First-principles data

crystal & space group & functional & density of states at the Fermi energy [per eV per atom] \\
\hline
Rb$_2$K$_6$Au$_2$O & #162 & r²SCAN & 0.46 \\